formula  system  method  remark  energy change on moving the solute from a substitutional site in bulk Ru to the segregation site [eV]
W solute at the (11-22)[1-100] symmetrical tilt grain boundary in hcp Ru  substitutional at a Ru site 2.3 Å from the GB plane, one solute per 0.95 nm²  r2SCAN  this method missed its lab check  -0.09